crystal  symmetry  functional  mean electronic relative permittivity  long-wavelength refractive index (mean over directions)
CsNaH2O2  Pm  PBE  2.259  1.503